First-principles data

formula & space group & case & functional & remark & result \\
\hline
orthorhombic LaCoO$_3$ (lanthanum cobaltite) & Pnma & (001) face, 10.8-Å-thick slab & hybrid DFT (HSE06) & - & magnetization M 0.40 μ_B/atom \\
monoclinic Ti$_2$CoIn intermetallic & C2/m & (100) face, 18.5-Å-thick slab & DFT (PBEsol) & - & density of states N(E) averaged over approximately E$_F$ ± 0.2 eV 0.896 states/eV per atom \\
Co3Al2Si & P4/mmm & (110) surface, 3.9 Å film & DFT (PBEsol) & - & density of states N(E) averaged over approximately E$_F$ ± 0.2 eV 1.077 states/eV per atom; highest spin moment of any atom 0.725 Bohr magnetons \\
tetragonal rubidium magnesium bismuth arsenide (Rb$_4$Mg$_4$BiAs$_3$) & I4mm & - & SCAN+rVV10 & doubtful: it includes the strain energy of another functional's geometry & E$_{form}$ -0.72 eV/atom \\
monoclinic potassium thorium gold telluride (K$_2$ThAu$_2$Te$_4$) & C2/m & (100) face, 8.1-Å-thick slab & revTPSS & - & E$_{vac}$ − E$_{CBM}$ 3.74 eV \\
cubic SrTiF$_6$ (strontium hexafluorotitanate) & Fm$\bar{3}$m & Bi-on-Ti substitution (BiTi), 1 in every 4 substituted & hybrid DFT (HSE06) & - & calculated widest band gap in the vicinity of the Fermi level 2.851 eV; calculated gap between the highest occupied and lowest unoccupied levels 1.534 eV; total spin magnetic moment of the cell 1 Bohr magnetons; highest spin moment of any atom 0.261 Bohr magnetons \\
In2S3 & R-3c & Pd substituting for In, 6.25% Pd & DFT (r2SCAN) & - & total spin magnetic moment of the cell 0.992 Bohr magnetons; highest spin moment of any atom 0.464 Bohr magnetons \\
Ga3PAsSb & P-4m2 & Bi substituting for As, 1 in 4 & DFT (LDA) & doubtful: it includes the strain energy of another functional's geometry & substitution energy 0.94 eV \\